First-principles data

Formula & Case & Functional & Remark & 0 K thermochemical threshold energy [eV] \\
\hline
gas-phase ion-pair formation e⁻ + AlH(NEtMe2) → Al(NEtMe2)⁺ + H⁻ + e⁻ & - & B2GP-PLYP-D3(BJ)//ωB97X-D3(BJ) & not checked against measurements & 7.01 \\
gas-phase electron-impact dissociative ionization VO + e⁻ → O⁺ + V + 2e⁻ & - & r2SCAN-D4//ωB97X-D3(BJ) & not checked against measurements; a ground state's spin is unsure & 20.81 \\
electron-impact ion-pair formation from gas-phase CHF=CH giving CHFC⁺ and H⁻ & parent molecule: 2-fluorovinyl radical & r2SCAN-D4//ωB97X-D3(BJ) & not checked against measurements & 14.46 \\
gas-phase dissociative ionization e⁻ + InMeCl2 → InMeCl⁺ + Cl + 2 e⁻ & - & ωB97M-V//ωB97X-D3(BJ) & not checked against measurements & 10.89 \\
the gas-phase dissociative electron attachment e⁻ + FeCl(CO) → FeCl⁻ + CO & - & ωB97M-V//ωB97X-D3(BJ) & not checked against measurements & -0.21 \\
dissociative attachment of a free electron to N2H (gas phase, products NH⁻ and N) & parent molecule: diazenyl radical & r2SCAN-D4//ωB97X-D3(BJ) & not checked against measurements; the neutral has a lower form & 5.60 \\
F⁺ fragment ion production via e⁻ + RhF4 → RhF3 + F⁺ + 2e⁻ in the gas phase & - & B2GP-PLYP-D3(BJ)//ωB97X-D3(BJ) & not checked against measurements & 20.09 \\
gas-phase dissociative ionization e⁻ + styrene → C8H7 (SMILES [CH]=Cc1ccccc1) + H⁺ + 2 e⁻ & - & PBE0-D3(BJ)//ωB97X-D3(BJ) & - & 18.22 \\
gas-phase dissociative ionization e⁻ + GaMe2(NMe3) → GaMe(NMe3) + CH3⁺ + 2 e⁻ & - & ωB97M-V//ωB97X-D3(BJ) & not checked against measurements & 11.38 \\
capture of a free electron by vapor-phase InCl2(OH) with dissociation to InCl2⁻ + OH & - & PBE0-D3(BJ)//ωB97X-D3(BJ) & not checked against measurements & 0.10 \\
the gas-phase ion-pair formation e⁻ + Se(NCO)2 → Se(NCO)⁺ + NCO⁻ + e⁻ & - & r2SCAN-D4//ωB97X-D3(BJ) & not checked against measurements & 7.98 \\
gas-phase ion-pair formation e⁻ + SiMe3(acac) → SiMe3⁺ + acac⁻ + e⁻ & acac: acetylacetonato & r2SCAN-D4//ωB97X-D3(BJ) & not checked against measurements & 7.54 \\
gas-phase dissociative electron attachment e⁻ + TiMeF2 → TiMeF⁻ + F & - & CCSD(T)//ωB97X-D3(BJ) & not checked against measurements; spin-contaminated & 5.79 \\
dissociative electron capture by gaseous SiOCl(OH) to give SiCl(OH) + O⁻ & - & PBE0-D3(BJ)//ωB97X-D3(BJ) & not checked against measurements & 4.04 \\
gas-phase electron–InClBr collision process yielding the InBr⁺ fragment ion, a neutral Cl atom and 2 free electrons & - & PBE0-D3(BJ)//ωB97X-D3(BJ) & not checked against measurements & 11.13 \\
gas-phase electron-impact dissociative ionization HfCl2(OH) + e⁻ → OH⁺ + HfCl2 + 2e⁻ & - & B2GP-PLYP-D3(BJ)//ωB97X-D3(BJ) & not checked against measurements; spin-contaminated & 18.66 \\
reaction GaOI(g) + e⁻ → GaO⁺(g) + I⁻(g) + e⁻ & - & ωB97M-V//ωB97X-D3(BJ) & not checked against measurements; unsure, as CCSD(T) disagrees & 9.25 \\
dissociative attachment of a free electron to MoOS (gas phase, products MoS⁻ and O) & - & ωB97M-V//ωB97X-D3(BJ) & not checked against measurements & 4.61 \\
gas-phase ion-pair formation e⁻ + ZnMe(NEt2) → ZnMe⁻ + NEt2⁺ (rearranged) + e⁻ & - & B2GP-PLYP-D3(BJ)//ωB97X-D3(BJ) & not checked against measurements & 7.39 \\
gas-phase dissociative ionization e⁻ + TeH(NMe2) → TeH⁺ + NMe2 + 2 e⁻ & - & PBE0-D3(BJ)//ωB97X-D3(BJ) & not checked against measurements & 10.64 \\
formation of [SiF2]⁻ together with rearranged [NiPr2]⁺ by electron impact on SiF2(NiPr2)(g) & - & r2SCAN-D4//ωB97X-D3(BJ) & not checked against measurements & 6.87 \\
gas-phase dissociative electron attachment e⁻ + BMe(NEt2) → B(NEt2) + CH3⁻ & - & CCSD(T)//ωB97X-D3(BJ) & not checked against measurements & 2.75 \\
gas-phase dipolar dissociation e⁻ + Fe(O2CH) → Fe⁺ + O2CH⁻ + e⁻ & - & r2SCAN-D4//ωB97X-D3(BJ) & not checked against measurements; a ground state's spin is unsure & 8.35 \\
the gas-phase dissociative electron attachment e⁻ + CF3C≡CH → CF3CC + H⁻ & parent molecule: 3,3,3-trifluoropropyne & B2GP-PLYP-D3(BJ)//ωB97X-D3(BJ) & not checked against measurements & 5.31 \\